{"formula": "bare NiSi (010) substrate (Pnma axes, b < a, c)", "case": "surface Ni atom (bonded to 4 Si, and to F of the adsorbate; 0.1 Å above the adsorbate-free surface's top heavy atom) beside intact adsorbed WF6, coverage 0.89 per nm²", "xc": "PBEsol ΔSCF on r2SCAN+rVV10 geometries", "remark": "its lab check passed, but had no case like this; the thin slab distorts; the surface is metastable, as it has a lower form; partly dissociated, with a bond stretched by over 18%; its calibration, in a metal, may not carry over; at best metastable, as a reacted form is lower", "BE(Ni 2p3/2) relative to the Fermi edge with single-line experimental calibration [eV]": 852.67}